First-principles data

[MACE-MPA-0 (machine-learned potential)] PdIn [Pm-3m], +0.75% uniaxial strain along [111]: energy relative to the unstrained cell = 0.340 meV/atom, uniaxial stress, positive in tension = 0.789 GPa
[SevenNet-l3i5 (machine-learned potential)] Hf2Pt2ZnHg [C2/m], -0.8% biaxial strain in the (001) plane: energy relative to the unstrained cell = 1.048 meV/atom, mean in-plane stress, positive in tension = -1.137 GPa